First-principles data

r2SCAN+rVV10 gives a single W adatom at a triangular-microfacet step edge (B step) on the (0001) face of Os a d_NN(Os) at the step foot of 2.44 angstrom, a Bader partial charge at the base of the step of 0.65 e and an absolute value of the Hirshfeld magnetic moment at the step's foot of 0.00 Bohr magnetons.